Calculated properties

## Ni1 Pt2 Rh1 (space group P4/mmm)
r²SCAN + SOC results
E<sub>MCA</sub>: 1.0 meV per magnetic atom

## CaNiN (calcium nickel nitride) (space group P4<sub>2</sub>/mmc)
HSE results
largest absolute integrated magnetization in any Ni atomic sphere: 0.73 Bohr magnetons
largest absolute integrated magnetization in any N atomic sphere: 0.30 Bohr magnetons

## LaSe2 (space group P4/nmm), electrons
r²SCAN + SOC results
remark: The undoped crystal's own electrons and holes change the coefficient by 10 μV/K or more up to 10²¹ per cm³ at 300 K, up to 10²¹ at 600 K and up to 10²¹ at 900 K, and the second set's often at heavier doping and lower temperature too. Those values, of which some even have their sign reversed, hang on the overlap, and on giving electrons and holes the same relaxation time. r2SCAN can close a real gap
S at carrier concentration 1e+18 cm⁻³ and T = 300 K: 1 μV K⁻¹
S at carrier concentration 1e+19 cm⁻³ and T = 300 K: 1 μV K⁻¹
S at carrier concentration 1e+20 cm⁻³ and T = 300 K: 1 μV K⁻¹

## I41md NbAs(001) on R-3m Al4C3(0001)
r²SCAN+rVV10 results
shortest interatomic distance across the interface: 2.95 Å
interfacial dipole energy: 0.33 eV

## Rh2O3(II)-type indium sesquioxide, N substitutional on O, Wyckoff position 8d at (0.15, 0.39, 0.4)
r²SCAN with HSE06 band edges results
no. of unpaired e⁻ (charge 0): 1
no. of unpaired e⁻ (charge -1): 0.00

## Bi1 Hg2 Rb2 (space group Immm)
r²SCAN+rVV10 results
main component V<sub>zz</sub> of the EFG tensor at Hg: 38.6 ×10²¹ V/m²
η<sub>Q</sub>(Hg): 0.26

## Au6 In1 Sc2 (space group C2/m)
r²SCAN results
η<sub>Q</sub>(In): 0.19

## Cu2 S1 Se2 Zr1 (space group C2/m)
r²SCAN + SOC results
remark: The undoped crystal's own electrons and holes change the coefficient by 10 μV/K or more up to 10¹⁸ per cm³ at 600 K and up to 10¹⁹ at 900 K, and the second set's often at heavier doping and lower temperature too. Those values hang on the gap, and on giving electrons and holes the same relaxation time. r2SCAN usually makes a gap too narrow
intrinsic Seebeck coefficient along the least conductive principal axis at room temperature: 179 μV K⁻¹
intrinsic Seebeck coefficient along the least conductive principal axis at 600 K: 89 μV K⁻¹
intrinsic Seebeck coefficient along the least conductive principal axis at 900 K: 104 μV K⁻¹

## TlHgAuS2 (space group P2/c)
r²SCAN+rVV10 results
main component V<sub>zz</sub> of the EFG tensor at Au: -54.8 ×10²¹ V/m²
η<sub>Q</sub>(Au): 0.12
magnitude of C<sub>Q</sub>(Au): 725 MHz
highest NQR transition frequency for Au: 363 MHz

## polar orthorhombic zirconium oxide, C substitutional on Zr, in the growth regime where the defect forms most readily
r²SCAN with HSE06 band edges results
remark: further charges may be stable
formation energy at the VBM for charge state +4: -1.23 eV
formation energy at the VBM for charge state +3: -0.57 eV
formation energy at the VBM for charge state +2: 0.24 eV
formation energy at the VBM for charge state +1: 1.05 eV
formation energy at the VBM for charge state 0: 1.98 eV
formation energy at the VBM for charge state -1: 6.71 eV

## Ni2PtAu (space group P4/mmm)
r²SCAN results
main component V<sub>zz</sub> of the EFG tensor at Pt: 3.43 ×10²¹ V/m²
η<sub>Q</sub>(Pt): 0.00

## Ir1 Si1 Te1 (space group P2<sub>1</sub>/c), 193Ir Mössbauer spectrum
r²SCAN results
QS(Ir): 2.02 mm/s
main component V<sub>zz</sub> of the EFG tensor at Ir: 13.0 ×10²¹ V/m²
η<sub>Q</sub>(Ir): 0.16

## Cr3 V5 (space group P4/mmm)
r²SCAN results
compression modulus: 167 GPa

## Co1 S4 Ti2 (space group C2/m)
r²SCAN + SOC results
magnetocrystalline anisotropy K: 0.21 MJ/m³
E<sub>MCA</sub>: 0.15 meV per magnetic atom

## Na1 O1 Pa1 S2 (space group Cmcm)
r²SCAN shifted to the HSE06 gap results
linear absorption coefficient (direct transitions, 589 nm): 5.2 per μm

## Br6 Ti1 V1 (space group P-31m)
r²SCAN+U+rVV10 shifted to the HSE06 gap results
optical constant n at 589 nm: 1.53